{"compound": "Co3Fe4 (0001) surface", "space_group": "#166", "system": "17.0 Å thick layer", "method": "HSEsol", "remark": "doubtful: it includes the strain energy of another functional's geometry", "γ_surf [J m-2]": 2.6}
{"compound": "AgAlS2", "space_group": "Pna21", "system": "(010) surface, 3.9 Å film", "method": "GW (G₀W₀@PBE)", "theoretical E_gap [eV]": 4.9, "measured": "bulk AgAlS2 (chalcopyrite, I-42d): band gap 3.13 eV"}
{"compound": "Cu3As2O8", "space_group": "#2", "method": "r²SCAN", "remark": "not the ground state", "maximum local spin moment [Bohr magnetons]": 0.723}
{"compound": "ordered Cd0.2Zn0.8Te (100) surface", "space_group": "#82", "system": "4.9 Å thick layer", "method": "WC", "electron affinity [eV]": 3.3}
{"compound": "Ti5NaSe8", "space_group": "#12", "system": "Se_i^{0} defect, 28-site supercell, all Δμ = 0 relative to the elemental phases", "method": "PET-OMAD-S (machine-learned potential)", "defect formation enthalpy ΔHf [eV]": 1.3}
{"compound": "V4C3", "space_group": "#65", "system": "Va_C^{0} defect (site 2 of 2), 28-atom host supercell", "method": "GGA-PBEsol", "N(E) within ~0.4 eV of EF [states/eV per atom]": 0.630}
{"compound": "NbCu2KSe4", "space_group": "#6", "method": "HSE", "theoretical largest energy gap near the Fermi level [eV]": 2.340, "theoretical occupied-unoccupied gap [eV]": 2.340}
{"compound": "Al3CoLa3Si2 (10-10) surface", "space_group": "#189", "system": "18.4 Å thick layer", "method": "BLYP", "vacuum work function [eV]": 2.4}
{"compound": "InAuZr", "space_group": "#194", "method": "SevenNet-0 (machine-learned potential)", "B0 [GPa]": 101}
{"compound": "RuCaB (101) surface", "space_group": "#129", "system": "10.6 Å thick layer", "method": "LDA", "remark": "doubtful: it includes the strain energy of another functional's geometry", "γ_surf [J m-2]": 1.4}
{"compound": "MnMoAs", "space_group": "#216", "method": "PET-OMat-S (machine-learned potential)", "longitudinal acoustic velocity (polycrystalline average) [km/s]": 5.926, "polycrystalline transverse sound velocity [km/s]": 3.238, "Debye temperature ΘD from the average sound velocity [K]": 435.4}
{"compound": "AlAg2", "space_group": "#189", "system": "Al_i^{0} defect, 27-atom host supercell", "method": "HSE", "N(E) within ~0.4 eV of EF [states/eV per atom]": 0.211}
{"compound": "Pd2B (010) surface", "space_group": "#58", "system": "5.1 Å thick layer", "method": "HSE", "theoretical E_gap [eV]": 0.0}
{"compound": "MgVO3", "space_group": "Cmcm", "system": "Sb substituting for Mg, 25% Sb", "method": "r²SCAN", "net spin magnetisation per cell [Bohr magnetons]": 5, "maximum local spin moment [Bohr magnetons]": 1.459}
{"compound": "ScAgSe2", "space_group": "P-3m1", "system": "Hf substituting for Sc, 1 in 9", "method": "HSE", "theoretical largest energy gap near the Fermi level [eV]": 1.413, "theoretical occupied-unoccupied gap [eV]": 0.000}
{"compound": "CuNiLa2O6 (11-20) surface", "space_group": "#148", "system": "10.9 Å thick layer", "method": "HSE", "remark": "doubtful: it includes the strain energy of another functional's geometry", "γ_surf [J m-2]": 0.8}
{"compound": "TaSn3S6Se2", "space_group": "Pm", "method": "rev-vdW-DF2", "E_form [eV/atom]": -0.6}
{"compound": "Cu8Co", "space_group": "#139", "method": "vdW-DF-C09", "remark": "doubtful: it includes the strain energy of another functional's geometry", "E_form [eV/atom]": 0.1}
{"compound": "Zn3SeTe2", "space_group": "#9", "method": "r2SCAN+D4", "hole conductivity effective mass (directional harmonic mean) [m_e]": 0.248}
{"compound": "AlGa2AsSe3", "space_group": "#8", "method": "r2SCAN+D3(BJ)-ATM", "electron effective mass [m_e]": 0.14}
{"compound": "Nb2Si (101) surface", "space_group": "#140", "system": "9.8 Å thick layer", "method": "LDA", "N(E) within ~0.2 eV of EF [states/eV per atom]": 0.894}
{"compound": "IrMgSrO6 (11-20) surface", "space_group": "#149", "system": "10.4 Å thick layer", "method": "r²SCAN", "electron affinity [eV]": 5.2}
{"compound": "Ti2TaSi3", "space_group": "#10", "method": "TM", "remark": "doubtful: it includes the strain energy of another functional's geometry", "E_form [eV/atom]": -0.6}
{"compound": "MnRbP", "space_group": "#129", "system": "v_Mn^{0} defect, 24-site supercell, all Δμ = 0 relative to the elemental phases", "method": "PET-OMat-S (machine-learned potential)", "defect formation enthalpy ΔHf [eV]": 1.2}
{"compound": "NbVTaTiO8", "space_group": "#25", "method": "MACE-MPA-0 (machine-learned potential)", "remark": "doubtful: the cell and its end members may not have kept one structure", "energy of mixing ΔE_mix (reference states: TiV2NbO8 and TiTa2NbO8, both in space group Pm) [meV per atom]": -73.03}
{"compound": "barium zirconium oxide", "space_group": "#140", "system": "Ir_Zr defect, 1 out of 6", "method": "Hartree-Fock", "remark": "doubtful", "net spin magnetisation per cell [Bohr magnetons]": 1, "maximum local spin moment [Bohr magnetons]": 0.766}
{"compound": "Ga5AlCu2La2", "space_group": "#38", "method": "MACE-MPA-0 (machine-learned potential)", "E_form [eV/atom]": -0.5}
{"compound": "SrPb2O2Cl2", "space_group": "C2/m", "system": "neutral O vacancy, 28-atom cell, from the pure elements", "method": "r2SCAN+rVV10", "defect formation enthalpy ΔHf [eV]": 4.1}
{"compound": "Sn6Ni4Ca (100) surface", "space_group": "#121", "system": "10.1 Å thick layer", "method": "r²SCAN", "vacuum work function [eV]": 4.3}
{"compound": "dibarium silicide (010) surface", "space_group": "#62", "system": "7.9 Å thick layer", "method": "GGA-PBEsol", "ionization energy [eV]": 2.3}
{"compound": "SbInSeTe2", "space_group": "#160", "system": "2D form, 2 monolayers", "method": "rev-vdW-DF2", "remark": "doubtful", "electron affinity [eV]": 4.5}
{"compound": "NiInGe", "space_group": "#216", "method": "HSE", "N(E) within ~0.4 eV of EF [states/eV per atom]": 0.294}